Calculated properties

Within HSE06-D3(BJ)//r2SCAN+rVV10, the reaction (O)2Ta(NMe2)3* + H2O → (O)2Ta(NMe2)2(OH)* + HNMe2 (co-reactant's ligand exchange; following O-H* + Ta(NMe2)5 → O-Ta(NMe2)4* + HNMe2 and then O-H* + O-Ta(NMe2)4* → (O)2Ta(NMe2)3* + HNMe2; the grafted Ta is bonded to two O of the surface) on amorphous SiO2 surface with 4.1 OH groups per square nanometer (slab area 1.45 nm² per cell) (remark: r2SCAN+rVV10 missed its lab check on barriers; a higher saddle may lie on the way; one patch of a glass that a learned potential made) is found to have an activation barrier (from the adsorbed state) of 0.63 eV, a transition-state energy (relative to the separated reactants) of -0.13 eV, a reverse barrier (from the adsorbed products) of 1.14 eV and an overall barrier (largest rise from any state to a later one, desorption included) of 0.96 eV.
The etch step F2(g) → F (on a further Si) + F (on the site's neighbour Si and the site's own Si), with the surface's Si-Si (the named bond) parted (the first reaction of F2 near the Si-Si back bond of (*Si)2(*SiF)SiF; biaxially strained by -2%) on F-terminated Si(100)-(2×1) (one F per dimer atom) (supercell cross-section 1.14 nm²) was studied in r2SCAN+rVV10 (remark: this method missed its lab check on barriers; another bond may react more easily), where its activation barrier (from the adsorbed state) equals 0.00 eV, its transition-state energy (relative to the separated reactants) equals -0.22 eV, its reverse barrier equals 5.55 eV and its overall barrier (largest rise from any state to a later one) equals 0.00 eV.